Simulation summary

When NH$_{2}$(ads) → NH(ads) + H(ads) on the Ru(10-11) surface is calculated with rev-vdW-DF2, the N-H separation at the saddle point for the dissociating bond is 1.40 angstrom, the absolute value of the transition-state imaginary frequency, frozen slab is 1094 1/cm, the q$_{Bader}$(ads) at the TS is -0.50 e and the change in forward activation energy on including zero-point energy is -0.19 eV.
When an In atom (bonded to 4 O at 2.07 to 2.42 Å and 1 N at 2.10 Å; bonded to the added N; 2.3 Å into the amorphous In2O3 from the interface) at an O vacancy with added NH (charge 0; 1.0 Å into the amorphous In2O3 from the interface) in a stack of amorphous HfO2 on amorphous In2O3 is calculated with r²SCAN ΔSCF on HSE06 geometries (remark: atoms' shifts narrowly missed their lab check; one small model of the interface), the In 3d core-level shift relative to the same atom in the defect-free structure is -0.14 eV.